Simulation summary

| compound | space group | case | functional | result |
|---|---|---|---|---|
| Mg4YCu intermetallic | Cmmm, no. 65 | - | HSE | density of states within about 0.4 eV of the Fermi level 0.451 states/eV per atom |
| francium chromium selenide FrCrSe2 | R-3m, no. 166 | (11-20) slab, 7.7 Å film | HSE | calculated band gap 1.11 eV |